Computed values

Sn3Si5Ge8 in Pm, Ga substituting for Si (site 3 of 5), 1 in 10 by GGA-PBEsol -> density of states within about 0.4 eV of the Fermi level 0.128 states/eV per atom
Zr6RhAl2 in P-62m, neutral Zr-on-Al antisite, 27-atom cell by HISS -> density of states within about 0.4 eV of the Fermi level 0.721 states/eV per atom
HfNb₃Mo₂N₆ in P3m1, O-on-N substitution (O_N) (site 5 of 6), 16.7% O by HISS -> density of states within about 0.4 eV of the Fermi level 0.303 states/eV per atom
Hf3Zr2Ti2N7 in C2/m by GGA-PBEsol -> density of states within about 0.4 eV of the Fermi level 0.381 states/eV per atom, shear modulus (Hill average) 170.5 GPa, Young's modulus (Hill average) 424.3 GPa, Poisson's ratio (Hill average) 0.244
RuCoCuAl in F-43m, Ag-on-Ru substitution (Ag_Ru), 1 in 8 by AM05 -> density of states within about 0.4 eV of the Fermi level 1.082 states/eV per atom, spin polarisation near the Fermi level -37.40 %, net spin moment of the cell 10.85 μB, largest spin moment on one atom 0.995 μB
Ti₄NbC₃N₂ in R-3m, neutral Nb monovacancy (V_Nb), 40-atom cell by HSE03 -> density of states within about 0.4 eV of the Fermi level 0.198 states/eV per atom
Co2Hf3Ge4 in C2/m, Si substituting for Ge (3-fold site), 1 in 16 by HSE12 (remark: doubtful: the cells may be in different spin or electronic states, so their differences needn't come from the stated change) -> density of states within about 0.4 eV of the Fermi level 0.258 states/eV per atom, net spin moment of the cell 12.93 μB
Hf₄SiP in P4/mcc, Zr-on-Hf substitution (Zr_Hf), 1 in 16 by r²SCAN -> density of states within about 0.4 eV of the Fermi level 0.360 states/eV per atom
CaCuO₂ in Cmmm by PBEsol+SOC -> density of states within about 0.4 eV of the Fermi level 0.361 states/eV per atom
YHf₃N₄ in P6₃/mmc by r²SCAN -> density of states within about 0.4 eV of the Fermi level 0.275 states/eV per atom
Zr₃Hf₂TiPd₆ in Cmmm by DFT-LDA -> density of states within about 0.4 eV of the Fermi level 0.999 states/eV per atom
V₃Cr₅ in Cmmm by GGA-PBEsol -> density of states within about 0.4 eV of the Fermi level 0.748 states/eV per atom
YZr2Zn in P4mm, neutral Zr vacancy (next to 1 Y, 4 Zn and 8 Zr), 32-atom cell by HSE -> density of states within about 0.4 eV of the Fermi level 0.753 states/eV per atom
L12 FePd₃ in Pm-3m, Zr-on-Fe substitution (Zr_Fe), 1 in 8 by HSE12s -> density of states within about 0.4 eV of the Fermi level 0.363 states/eV per atom, spin polarisation near the Fermi level -31.56 %, largest spin moment on one atom 4.045 μB
Y₅Ge₃ in P6₃/mcm, Hf-on-Y substitution (Hf_Y) (8-fold site), 1 in 20 by r²SCAN -> density of states within about 0.4 eV of the Fermi level 0.567 states/eV per atom
Co₆Al₅Ge in Cmmm by GGA-PBEsol -> density of states within about 0.4 eV of the Fermi level 0.550 states/eV per atom, spin polarisation near the Fermi level 18.52 %, largest spin moment on one atom 0.267 μB
MoRu₆Co₃ in P3m1, Au-on-Ru substitution (Au_Ru) (site 4 of 6), 16.7% Au by GGA-PBEsol -> density of states within about 0.4 eV of the Fermi level 1.074 states/eV per atom, spin polarisation near the Fermi level -7.02 %, net spin moment of the cell 3.541 μB, largest spin moment on one atom 1.439 μB
CaCr₂B₆ in Immm by r²SCAN -> density of states within about 0.4 eV of the Fermi level 0.416 states/eV per atom, shear modulus (Hill average) 170.4 GPa, Young's modulus (Hill average) 407.0 GPa, Poisson's ratio (Hill average) 0.195, longitudinal speed of sound in a polycrystal 10.31 km/s, transverse speed of sound in a polycrystal 6.350 km/s
MgScPtAu in F-43m by r²SCAN -> density of states within about 0.4 eV of the Fermi level 0.472 states/eV per atom
SrMg6Ga2 in P4/mmm, In substituting for Mg (site 1 of 3), 1 in 24 by vdW-DF-cx -> density of states within about 0.4 eV of the Fermi level 0.390 states/eV per atom
HfCo₂B₂ in I4/mmm by r2SCAN+SOC -> density of states within about 0.4 eV of the Fermi level 0.387 states/eV per atom
Pd in Fm-3m, Li substituting for Pd, 1 in 27 by r2SCAN-L -> density of states within about 0.4 eV of the Fermi level 1.625 states/eV per atom
TaMoSi in P-62m, Re-on-Mo substitution (Re_Mo), 1 in 9 by GGA-PBEsol -> density of states within about 0.4 eV of the Fermi level 0.330 states/eV per atom
Y6VO12 in R-3, neutral Li interstitial, 38-atom cell by r²SCAN (remark: doubtful) -> density of states within about 0.4 eV of the Fermi level 0.402 states/eV per atom, net spin moment of the cell 0.991 μB
MgPt₂ in I4₁/amd, neutral Mg-on-Pt antisite (Mg_Pt) (next to 4 Mg and 8 Pt), 24-atom cell by r2SCAN+SOC -> density of states within about 0.4 eV of the Fermi level 0.416 states/eV per atom
NiTeS₂ in R-3m, neutral Te monovacancy (V_Te), 28-atom cell by r2SCAN+SOC -> density of states within about 0.4 eV of the Fermi level 0.588 states/eV per atom
Y₃Pt₂Ni in P4/mmm, Cu-on-Ni substitution (Cu_Ni), 11.1% Cu by GGA-PBEsol (remark: doubtful: the k-mesh, or the interpolation on it, may be too coarse) -> density of states within about 0.4 eV of the Fermi level 0.587 states/eV per atom
Zr₄Ru₇Ge₆ in Im-3m, Sb-on-Ge substitution (Sb_Ge), 1 in 12 by HISS -> density of states within about 0.4 eV of the Fermi level 0.353 states/eV per atom
CoPdCuSn in P3m1, Ni-on-Co substitution (Ni_Co), 1 in 9 by HSE -> density of states within about 0.4 eV of the Fermi level 0.347 states/eV per atom
V₃Mo₅N₈ in P-3m1, neutral Mo monovacancy (v_Mo) (site 3 of 3), 32-atom cell by optB86b-vdW -> density of states within about 0.4 eV of the Fermi level 0.484 states/eV per atom
ordered Hf₀.₂₅Zr₄.₇₅Ga₃O in Amm2 by DFT-LDA -> density of states within about 0.4 eV of the Fermi level 0.631 states/eV per atom
ZrPdIn₅ in P4/mmm by GGA-PBEsol -> density of states within about 0.4 eV of the Fermi level 0.463 states/eV per atom, shear modulus (Hill average) 25.15 GPa, Young's modulus (Hill average) 68.75 GPa, elastic constant C11 121.9 GPa, elastic constant C12 56.71 GPa, elastic constant C13 74.51 GPa